When Cr (Im-3m) is measured, the C44 is 99 GPa (bcc, 298 K). r2SCANh predicts that alpha-Cr has an elastic modulus C33 of 272 GPa, an elastic modulus C44 of 112 GPa and an elastic modulus C66 of 112 GPa. Measurements on MoSi2 (I4/mmm) find a C33 of 514 GPa (C11b, single crystal, 0 K values), a C44 of 207 GPa (C11b, single crystal, 0 K values) and a C66 of 200 GPa (C11b, single crystal, 0 K values). r2SCAN+rVV10 gives α-MoSi2 in I4/mmm an elastic modulus C33 of 548 GPa, an elastic modulus C44 of 216 GPa and an elastic modulus C66 of 208 GPa. revTPSS predicts that rhombohedral K₂Mg(CO₃)₂ in R-3m has an elastic modulus C33 of 49.3 GPa, an elastic modulus C44 of 10.8 GPa and an elastic modulus C66 of 55.2 GPa. When InAs (F-43m) is measured, the C44 is 39.6 GPa (single crystal, 300 K). BLYP gives ZB InAs an elastic modulus C33 of 61.0 GPa, an elastic modulus C44 of 31.0 GPa and an elastic modulus C66 of 31.0 GPa.